{"compound": "SrMg₂In₃", "space_group": "Cmcm, no. 63", "method": "r2SCAN", "ε_2 at 0.5 eV excluding the intraband (Drude) term": 49, "ε_2 at 0.75 eV excluding the intraband (Drude) term": 42, "ε_2 at 1 eV excluding the intraband (Drude) term": 41, "ε_2 at 1.25 eV excluding the intraband (Drude) term": 48, "ε_2 at 1.5 eV excluding the intraband (Drude) term": 40, "ε_2 at 2 eV excluding the intraband (Drude) term": 28}